First-principles data

When Br_{Te}^{0} in CoTeBr (Pmmn) (24-atom supercell, referenced to the pure elements) is calculated with HSE06 (remark: doubtful: it includes the strain energy of another functional's geometry), the defect formation enthalpy ΔH_f is -0.6 eV. We ran PBEsol on an atomically thin sheet of ordered Hf0.5Ti0.5SeTe (Cm) (2 monolayers) (remark: doubtful) and found that its work function Φ is 5.1 eV. We ran HSEsol on the (11-20) surface of Na5HCl4 (R-3m) (7.8 Å film) and found that its computed direct gap E_g,dir is 4.133 eV. When a (110)-oriented CaLa2Zn surface (P4mm) (d_slab = 12.9 Å) is calculated with PBEsol, the N(E) within ~0.2 eV of E_F is 1.214 states/eV per atom. We ran rVV10 on an atomically thin sheet of Sb2AsSe2 (C2/m) (layer count 1) and found that its cleavage energy E_cl is 0.6 J/m². When a (100)-oriented Cs2Tl3Cl5 surface (C2/m) (d_slab = 20.0 Å) is calculated with HSE06, the specific surface energy is 0.2 J/m². We ran PBEsol on Ce_{Y} in zircon-type yttrium orthovanadate (1/6 substitution) and found that its lattice parameter along the a axis is 7.136 Å, its lattice parameter c is 6.268 Å, its ⟨d_NN⟩ (dopant site, 8-fold coordination) is 2.392 Å and its change in cell volume per atom is 1.230 %. When an atomically thin sheet of TeAsCl (P63mc) (3 monolayers) is calculated with r²SCAN+D3(BJ), the average distance from each atom to its closest neighbor is 2.743 Å, the z_max − z_min of the atomic positions is 15.71 Å and the average interlayer distance d is 6.284 Å.